With r²SCAN+rVV10, we obtain for a freestanding (001)-oriented tetragonal Hf0.5Zr0.5O2 (P42/nmc) thin film with a thickness of 2 cation layers (indexed on a 3.6 × 3.6 × 5.2 Å cell, Hf and Zr in alternate planes, with 2 H2O taken up on each face per 26 Å² cell) (remark: not checked against measurements; it may have no barrier to the lower form; sensitive to the arrangement of H; only metastable) a spacing between cation layers 1 and 2 (counted from the face with the higher vacuum level) of 2.546 Å.